Simulation summary

We ran r2SCAN molecular dynamics on the recoil ejection of SiBr from the surface of (111) face of silicon with Br at a coverage of 7.8 nm⁻² substituting for H in an original termination of one H per outermost atom (16.16 eV center-of-mass recoil of SiBr along the outward normal, with its Si atom 2.23 Å below the highest atom and 3 Si-Si bonds to the substrate, cell area 1.15 nm², T = 0 K, one trajectory) and found that its atomic-sphere magnetic moment of the SiBr group at t = 81.03 fs is 0.12 μB, its atomic-sphere magnetic moment of the SiBr group at t = 95.47 fs is 0.13 μB and its atomic-sphere magnetic moment of the SiBr group at t = 110.36 fs is 0.18 μB.

We ran HSE06 ΔSCF on r2SCAN geometries on silicon-site vanadium complexed with interstitial carbon in 4H-SiC (4H polytype, charge -1, on the Si site with 4 C at 1.88 to 1.89 Å and the C site with 4 Si at 1.89 Å, atom: C with 1 C at 1.39 Å and 1 V at 1.63 Å, part of the defect) (remark: such values missed their lab check) and found that its C 1s core-level shift with respect to the site-averaged pristine bulk value is -1.19 eV.

We ran r2SCAN+rVV10 on the removal of one surface atom as Al(g) on S-covered Al(100) at a coverage of 0.8 S atoms/nm², starting from the clean surface (periodic surface cell, 1.27 nm² in area) (remark: not checked against measurements; an upper bound) and found that its removal energy at the easiest site found, with any ligands taken from the surface is 3.71 eV.

We ran DD-RSH-CAM on S(Sb) in ordered Ga0.5Al0.5Sb (P-4m2) (alloy with ordered site occupancies) (remark: this method missed its lab check) and found that its maximum stable charge state is 1 e and its lowest thermodynamically stable charge state is 0.00 e.

When the reaction Ru(Me-amd)2(CO)2* → Ru(Me-amd)2(CO)* + CO* on Ru(0001) precovered with 1.3 Me-amd per nm² (1.59 nm² cell, Me-amd: N,N'-dimethylacetamidinate) is calculated with RPBE//rev-vdW-DF2 (remark: the search may have missed a lower arrangement of the layer), the forward activation barrier from the adsorbed reactant is 0.22 eV and the transition-state level on the energy profile, with the gas-phase reactant as zero is 0.17 eV.

We ran DD-PBE0 on HSE06 geometries on the Si(As)-V(As) associate in GaAs (charge -1, spin 1/2, about C1 symmetry, nucleus: Ga with 3 As at 2.48 to 2.49 Å, with the most spin) (remark: this charge is never the stable one; the isotropic part lacks core polarization) and found that its isotropic hf interaction constant a of ⁶⁹Ga is 1937 MHz and its Ga-69 dipolar hyperfine constant A_dip (A∥ = A_iso + 2A_dip) is 62.9 MHz.

We ran harmonic transition-state theory on optB88-vdW//rev-vdW-DF2 on *AlHI2 → *AlHI + *I on NiAl(100) (Al-terminated) (remark: the same calculation in rev-vdW-DF2 missed its lab check on barriers; the saddle has no imaginary mode on a rigid slab; an earlier saddle may be higher) and found that its log10 of the rate constant of the forward reaction in s⁻¹ at 200 °C is 12.5, its log10 of the rate constant of the forward reaction in s⁻¹ at 300 °C is 12.5, its log10 of the rate constant of the forward reaction in s⁻¹ at 400 °C is 12.5, its log10 of the reverse rate constant in s⁻¹ at 300 °C, per site at unit coverages is 10.0 and its log10 of the reactive uptake coefficient per gas-surface collision at T = 300 °C is 0.0.

When dissolved Bi in ZrC (Fm-3m) (rich limits set by the pure elements or spontaneous vacancies, ignoring other compounds) is calculated with r2SCAN (remark: this method missed its lab check; this route is in doubt), the equilibrium E_a for Zr-vacancy-assisted diffusion from the ground-state site, Zr-rich is 11.28 eV and the C-rich equilibrium activation enthalpy of diffusion via V_Zr, with its most stable site as the zero of energy is 8.78 eV.